Task: estimate the DFT-r2SCAN result for the recoil ejection of TiO from the surface of initially bare TiN(100), then modified (N replaced by 2 O: 8.4 per nm²) (kick along the outward normal to the group TiO as a whole with ligands that it shared with its neighbours, which has 3 Ti-O and 1 O-Ti bonds to the surface and whose Ti lies 0.61 Å below the highest atom, 0.71 nm² cell at 0 K).
Answer: average QTAIM charge of the Ti atoms directly bonded to it before the impulse 1.98 e